the PtF$_{5}$ + HF abstraction channel of the gas-phase H + PtF$_{6}$ reaction was studied in PW6B95-D3(BJ)//ωB97X-D3(BJ) (remark: the same calculation in ωB97M-V missed its lab check on transition metals' reaction enthalpies; strong spin-orbit coupling is left out), where its reaction enthalpy at 298 K equals -367.8 kJ/mol.
Within HSE06 on r2SCAN+rVV10 geometries, a slab model of the orthorhombic Pca21 Hf$_{0.5}$Zr$_{0.5}$O$_{2}$ (010) surface (free-standing, 6 cation layers) (spontaneous polarization along c, Hf/Zr/Hf/Zr plane sequence, top and bottom surfaces each with 1 HCl added per 27 Å²) (remark: not checked against measurements; sensitive to the arrangement of H; the k-mesh can miss a band edge) is found to have an electron affinity (from the bulk band edge, mean of both faces) of 3.33 eV.